Calculated properties

Within PBEsol+D3, Sr4PbSe5 in I4/m, tetragonal is found to have a hole effective mass mh* harmonically averaged over directions of 0.386 m_0. Within DFT-HSE06, In2AlGaSe4 in P1, triclinic is found to have a hole effective mass mh* harmonically averaged over directions of 0.292 m_0.